Simulation summary

[r2SCAN meta-GGA] TiTa2Si [Cmcm]: quadrupole coupling size (Ta) = 758 MHz, highest NQR line (Ta) = 146 MHz, field gradient Vzz (Si) = 1.34 ×10²¹ V/m², field gradient's asymmetry (Si) = 0.99
[r2SCAN meta-GGA] Ca2InSn [P4/mmm]: colour CIELAB (L*) = 84, colour CIELAB (a*) = 1, colour CIELAB (b*) = 17, colour CIELAB (C*) = 17